Simulation summary

Formula  Symmetry  Method  Remark  Volume [Å³/atom]
Ag2Cu7Sn2Bi  P3m1  SevenNet-l3i5 (machine-learned potential)  doubtful: it relaxed to a cell whose proportions differ from the given one's by over 8%  17